Computed values

HSE06, of the electrons alone, at long wavelengths gives ZrSiO4 [I41/amd] a refractive index of 1.919 and a birefringence of 0.058. Measurements on ZrSiO4 (I41/amd) find a refractive index of 1.92 (zircon, at 589 nm, 293 K) and a size of the birefringence of 0.059 (zircon, at 589 nm).